WC predicts that substitutional Au on the Cu site in T′-lanthanum cuprate (1 in 5) (remark: doubtful: the average over energy may be far from the value at the Fermi level itself, and can even change the other way) has a density of states N(E) averaged over approximately E_F ± 0.4 eV of 0.149 states/eV per atom.

PBEsol predicts that Ti2N2S in P63/mmc has a density of states N(E) averaged over approximately E_F ± 0.4 eV of 0.059 states/eV per atom.